Within DFT (LDA), tetragonal SrCaRu2O6 in I-42m (remark: doubtful: it includes the strain energy of another functional's geometry) is found to have a ΔH_mix relative to SrRuO3 (I4/mcm) and CaRuO3 (I4/mcm) of 4.063 meV/atom.